crystal & functional & result \\
\hline
β-AlGaO$_3$/β-Al$_{0.5}$In$_{0.25}$Ga$_{1.25}$O$_3$ heterostructure, coherently strained to (010)-oriented β-AlGaO$_3$ & a dielectric-dependent hybrid + SOC & CBM of the second layer relative to the first layer -0.971 eV; calculated energy gap of the first layer 6.405 eV; calculated energy gap of the second layer 5.250 eV \\
Zn0.6875Cd0.3125Se/MgS on Hg0.125Zn0.875Se(001) & HSE06 + SOC & CBM of the second layer relative to the first layer 0.913 eV; VBM of the first layer relative to the second layer 1.648 eV; calculated energy gap of the first layer 1.902 eV; calculated energy gap of the second layer 4.462 eV \\